| formula | symmetry | case | functional | result |
|---|---|---|---|---|
| Pb2YSbO6 | Fm-3m | on the lattice of Ba2YSbO6 | GW (G0W0@r²SCAN) | calculated direct gap E_g,dir 2.866 eV; median of the energy distribution of optical transitions 6.302 eV |
| C13H10N4Te5 | C2 | - | HSE06+D3 | calculated direct gap E_g,dir 2.075 eV |